Computed values

Within DD-PBE0 on HSE06 geometries, the vacancy–Al complex (V$_{Zn}$–Al$_{Zn}$) in zinc oxide (ZnO) (charge 0, spin 1/2, about C1 symmetry, nucleus: Zn with 4 O at 1.93 to 2.00 Å, 2.0 Å from the atom with the most spin) is found to have an eQV_zz/h (⁶⁷Zn) of 17.7 MHz and a N↑ − N↓ in the atom's Voronoi cell of 0.005 electrons.

The vacancy–Si complex (V$_{Zn}$–Si$_{Ga}$) in IGZO (InGaZnO$_{4}$) [P2/m, monoclinic] (Ga and Zn ordered in rows, charge 0, spin 1/2, about C1 symmetry, nucleus: Zn with 4 O at 1.97 to 1.99 Å, 1.99 Å from the atom with the most spin) was studied in HSE06 (remark: this charge is never the stable one), where its eQV_zz/h (⁶⁷Zn) equals 10.6 MHz, its η$_{EFG}$ equals 0.31, its N↑ − N↓ in the atom's Voronoi cell equals 0.001 electrons, its s-orbital spin population in the atom's PAW sphere equals -0.004 electrons, its p-orbital spin population in the atom's PAW sphere equals -0.006 electrons and its d contribution to the site's PAW-sphere spin magnetisation equals 0.009 electrons.